| crystal | space group | method | E_f [eV per atom] |
|---|---|---|---|
| β-magnesium diphosphate | C2/m | PBE | -2.52 |
| Rb2Li14Pb3O14 | Immm | r2SCAN | -1.76 |